Simulation summary

We ran binary-encounter-Bethe (BEB) theory on G0W0 levels//ωB97X-D3(BJ) on gaseous ZrCl2(OH)2 (name: dichlorodihydroxozirconium) (remark: not checked against measurements) and found that its peak total electron-impact ionisation cross-section is 15.1 Å² and its electron energy at the ionization cross section maximum is 76 eV.
When gaseous NHBr (name: bromohydridonitrogen) is calculated with binary-encounter-Bethe (BEB) theory on G0W0 levels//ωB97X-D3(BJ) (remark: this method missed its lab check), the peak total electron-impact ionisation cross-section is 6.33 Å².
We ran binary-encounter-Bethe (BEB) theory on G0W0 levels//ωB97X-D3(BJ) on gaseous AsCl2(NEtMe) (name: dichloro(ethylmethylamino)arsine) (remark: this method missed its lab check) and found that its peak total electron-impact ionisation cross-section is 21.8 Å².
We ran binary-encounter-Bethe (BEB) theory on Hartree-Fock orbitals with an ωB97M-V threshold on gaseous SiO(OH) (name: hydroxooxosilicon) (remark: this method missed its lab check) and found that its peak total electron-impact ionisation cross-section is 5.79 Å².